Computed values

Y2CuS4 (No. 14) was studied in r2SCAN meta-GGA, where its gap slope with pressure equals -17.1 meV/GPa, its computed gap slope with log volume equals 1.01 eV and its hydrostatic bulk modulus equals 59.4 GPa.
Within r2SCAN meta-GGA, Ni4PtIn (No. 216) is found to have a unscreened plasma energy of free electrons of 4.87 eV, a plasmonic quality −ε1/ε2 at 633 nm of 0.43, a sunlight absorbed by an opaque piece of 33 %, a daylight through a 10 nm film of 23 % and a mean interband ε2 from 800 to 2500 nm of 43.
Ag3MnSc3Se8 (No. 166) was studied in r2SCAN meta-GGA, where its elastic constant (C11) equals 104 GPa, its elastic constant (C12) equals 37.9 GPa, its elastic constant (C13) equals 42.9 GPa, its elastic constant (C33) equals 77.4 GPa, its elastic constant (C44) equals 6.2 GPa and its elastic constant (C14) equals -2.7 GPa.
Within r2SCAN meta-GGA, CaNiIn4 (No. 63) is found to have an elastic constant (C44) of 32.0 GPa, an elastic constant (C55) of 42.8 GPa and an elastic constant (C66) of 30.7 GPa.
Within r2SCAN meta-GGA, ScGeF7 (No. 11) is found to have a nearest neighbours (Ge–F) of 1.74 Å and a nearest neighbours (Sc–F) of 2.01 Å.
Within r2SCAN meta-GGA, Sm3TlC (No. 221) is found to have a band centre from the Fermi level (filled shells, C 2p) of -1.79 eV.
Within r2SCAN+U+rVV10, RbVCl5 (Imm2) is found to have a mean Bader basin volume (Rb) of 29.1 Å³, a mean Bader basin volume (V) of 9.1 Å³ and a mean Bader basin volume (Cl) of 33.5 Å³.
Within r2SCAN+U, SrLa2Co3O9 (P1) is found to have an electrons per atom (filled shells, O 2p) of 5.0 and a band centre from the valence band top (filled shells, O 2p) of -2.51 eV.
Within r2SCAN meta-GGA, CuCrZrS4 (No. 8) is found to have an elastic constant (C46) of -0.7 GPa.
Within r2SCAN meta-GGA, MgRhZn2 (No. 139) is found to have a resistivity times mean free path along worst axis of 11.1 ×10⁻¹⁶ Ω m².
Within r2SCAN meta-GGA, Hf4FeP (No. 124) is found to have a states at the Fermi level per eV per atom of its element (Hf 5d) of 0.71, a states at the Fermi level per eV per atom of its element (Fe 3d) of 0.68 and a states at the Fermi level per eV per atom of its element (P 3p) of 0.12.
Within HSE06 hybrid DFT, PbCdOCl2 (No. 14) is found to have a computed band gap of 4.37 eV.